DFT results

Ge2SiC(11-20) slab (space group R3m, #160), 3.5 Å thin film by SevenNet-l3i5 (machine-learned potential) -> surface energy 0.83 J/m²
4Hc-TaSe2, two-dimensional structure, 3-layer by LDA -> density of states within about 0.2 eV of the Fermi level 0.789 states/eV per atom